Calculated properties

1. B₂EuF₂O₃ in No. 150: HSE06+D3 mean atomic volume 9.6 A^3/atom